## BiSb3Se8 (P1)
LDA results
remark: doubtful: it includes the strain energy of another functional's geometry
energy of mixing from SbSe2 and BiSe2 in the C2/m structure: 0.626 meV/atom